Calculated properties

Calculations on an O atom (bonded to 4 Zn at 1.90 to 2.06 Å) in amorphous oxide of In and Zn in the atomic ratio 1:3 (defect-free, quenched sample 5) with LAK on r²SCAN geometries (remark: such values missed their lab check; a learned potential made the glass) yield a ¹⁷O quadrupole coupling constant (C_Q) of 1.92 MHz.
Calculations on an O atom (bonded to 1 Ga and 2 Zn at 1.82 to 1.95 Å) in amorphous In-Ga-Zn oxide (In:Ga:Zn = 1:1:2) (defect-free, quenched sample 8) with r²SCAN with semicore states (remark: such values missed their lab check; a learned potential made the glass; the sign means little, as η is near 1) yield a ¹⁷O quadrupole coupling constant (C_Q) of 4.78 MHz.
Calculations on an O atom (bonded to 4 In; 3.17 Å from the defect) at an O vacancy holding one H (charge +1; as H on metal; the missing O was bonded to 3 In and 1 Zn; nearest metals Zn at 1.8 Å, In at 2.2 Å, In at 2.3 Å, In at 2.8 Å and In at 2.9 Å) in amorphous oxide of In and Zn in the atomic ratio 1:1 with r²SCAN (remark: such values missed their lab check; a learned potential made the glass) yield a ¹⁷O quadrupole coupling constant (C_Q) of -3.49 MHz and an EFG asymmetry parameter η of 0.48.
With LAK on r²SCAN geometries, we obtain for an O atom (bonded to 2 In and 2 Zn at 1.93 to 2.19 Å) in a-InGaZnO (In:Ga:Zn = 2:1:3) (defect-free, quenched sample 7) (remark: such values missed their lab check; a learned potential made the glass; the sign means little, as η is near 1) a ¹⁷O quadrupole coupling constant (C_Q) of 2.15 MHz.